Q: What does HSE06 give for monoclinic PbSnSeS (space group C2) (remark: doubtful: it includes the strain energy of another functional's geometry)?
A: The ΔE_mix vs. Pmm2 PbSnS₂ and Pmm2 PbSnSe₂ is 4.441 meV atom⁻¹.